First-principles data

Formula  Case  Method  Remark  ⁷³Ge NQCC (eQV_zz/h) [MHz]  η  Spin density integrated over the atom's Voronoi cell [electrons]  N_p↑ − N_p↓ in the atom's PAW sphere [electrons]
alpha-quartz GeO2  pair made of an aluminum-for-germanium substitution and a fluorine-for-oxygen substitution (Al_Ge–F_O), charge +1, spin 1/2, about C1 symmetry, nucleus: Ge with 4 O at 1.73 to 1.74 Å, 3.54 Å from the atom with the most spin  HSE06  HSE06, which gave the structure, may spread the hole too far  -7.67  0.57  -0.001  -0.001